## near-interface Al_In plus H in an a-HfO₂/a-In₃GaZn₂O₈ stack, distance from interface 1 into the amorphous In₃GaZn₂O₈: 1.5 Å
r2SCAN results
remark: one site in one model; a metastable level in HSE06; the glass itself may hold the carrier; the same calculation in HSE06 missed its lab check
(0/-1) charge transition level above the a-In₃GaZn₂O₈ VBM: 0.46 eV